Simulation summary

Compound; Case; Functional; Remark; Result
reaction NiCp(NO)* → Ni(Cp)* + NO* on Si-terminated NiSi2(111) precovered with 15.6 Si per nm²; simulation cell of 1.15 nm² in the surface plane; r2SCAN+rVV10//rev-vdW-DF2; "this method puts whole depositions too far uphill; the surface itself rearranges"; ΔE of reaction with adsorbates at infinite separation -0.13 eV
Si–N bond scission in aqueous Si(CH2SiH3)(OH)2-NHSiH3, a molecular model of SiCN, by H2O with the aid of NH3; 3 additional explicit H₂O, etchant at 1 mol L⁻¹, associative reaction path; ωB97M-V/SMD//B3LYP-D4; "this method missed its lab check; ωB97M-V's Si-N barriers are far below those from measured etch rates"; "gas-phase electronic energy term in the Gibbs free energy barrier ΔG‡ at 25 °C -32.4 kJ/mol; continuum solvation contribution to the Gibbs energy of activation at 25 °C 37.2 kJ/mol; ZPE part of the Gibbs barrier (25 °C) 9.1 kJ/mol; thermal enthalpy component of the free energy barrier at 25 °C -5.8 kJ/mol; entropic barrier −TΔS‡ at 25 °C 68.2 kJ/mol"
amorphous ternary oxide containing gallium and zinc in a mole ratio of 1 to 1; "O atom (bonded to 2 Ga and 1 Zn; 2.55 Å from the defect) at interstitial H (charge +1; as a hydroxyl; nearest metals Ga at 2.4 Å, Zn at 2.7 Å, Ga at 2.8 Å, Zn at 2.8 Å and Ga at 3.4 Å)"; LAK on r2SCAN geometries; "such values missed their lab check; a learned potential made the glass"; NQCC C_Q for ¹⁷O 4.24 MHz
sapphire (Al2O3); gallium–lanthanum defect pair (GaAl–LaAl), ground-state structure at each charge state q; DD-r2SCAN; not checked against measurements; "algebraically smallest eigenvalue of Pij, the elastic dipole tensor, in the -2 charge state with EF at the valence-band edge (positive if the crystal expands) 23.0 eV; elastic dipole P_mid (intermediate eigenvalue, positive for outward expansion of the crystal), charge -2, EF = VBM 66.7 eV; highest principal component of the elastic dipole tensor, P_max (charge state -2, Fermi level at the valence band maximum, positive for expansion of the host) 78.2 eV"